We ran LDA on ZB ZnO containing 4.17% sodium and 4.17% scandium (cation basis) (stress-free, one quasi-random Zn44Na2Sc2O48 cell) (remark: not checked against measurements) and found that its energy relative to the wurtzite phase is 26.2 meV per formula unit. We ran HSE06 on r2SCAN+rVV10 geometries on rock salt AlN with Sc on 50% of the cation sites (stress-free, one quasi-random Al24Sc24N48 cell) (remark: the same calculation in r2SCAN+rVV10 missed its lab check) and found that its energy relative to the wurtzite phase is -108.0 meV per formula unit. When B1-phase AlN with B occupying 16.7% of cation sites (stress-free, one quasi-random Al40B8N48 cell) is calculated with r2SCAN (remark: the same calculation in r2SCAN+rVV10 missed its lab check), the energy relative to the wurtzite phase is 426.6 meV per formula unit. We ran r2SCAN on zinc blende AlN with Ca on 8.33% of the cation sites and Ge on 8.33% of the cation sites (stress-free, one quasi-random Al40Ca4Ge4N48 cell) (remark: not checked against measurements) and found that its energy relative to the wurtzite phase is 32.0 meV per formula unit. When layered hexagonal (held flat) AlN with Dy on 16.7% of the cation sites (stress-free, one quasi-random Al40Dy8N48 cell) is calculated with PBEsol (remark: not checked against measurements), the energy relative to the wurtzite phase is 203.9 meV per formula unit. We ran PBEsol on zinc-substituted bulk AlN in the graphite-like hexagonal phase (sheets held planar, 6.25% of cations substituted, compensated by removing 2.08% of the nitrogen) (stress-free, one quasi-random Al45Zn3N47 cell) (remark: not checked against measurements) and found that its energy relative to the wurtzite phase is 158.5 meV per formula unit. We ran r2SCAN+rVV10 on layered hexagonal (held flat) Al0.67Sc0.33N with Be on 8.33% of the cation sites and O on 8.33% of the anion sites (stress-free, one quasi-random Al28Sc16Be4N44O4 cell) (remark: not checked against measurements) and found that its energy relative to the wurtzite phase is 91.1 meV per formula unit. When ZB Al0.75Sc0.25N containing 2.08% zinc and 2.08% silicon (cation basis) (stress-free, one quasi-random Al34Sc12SiZnN48 cell) is calculated with HSE06 on r2SCAN+rVV10 geometries (remark: not checked against measurements), the energy relative to the wurtzite phase is 102.1 meV per formula unit. When Cr-doped layered hexagonal AlN (16.7% of cation sites, layers held flat) (stress-free, one quasi-random Al40Cr8N48 cell) is calculated with LDA (remark: not checked against measurements; an electronic state is unsure), the energy relative to the wurtzite phase is 55.8 meV per formula unit. When layered hexagonal (held flat) GaN with compensating vacancies on 4.17% of the cation sites and compensating vacancies on 4.17% of the N sites (stress-free, Ga46N46 cell) is calculated with PBEsol (remark: not checked against measurements), the energy relative to the wurtzite phase is 352.5 meV per formula unit. When ZB GaN containing 16.7% dysprosium (cation basis) (stress-free, one quasi-random Ga40Dy8N48 cell) is calculated with LDA (remark: not checked against measurements), the energy relative to the wurtzite phase is 40.3 meV per formula unit. When ZB AlN containing 25% indium (cation basis) (stress-free, one quasi-random Al36In12N48 cell) is calculated with LDA (remark: not checked against measurements), the energy relative to the wurtzite phase is 29.0 meV per formula unit.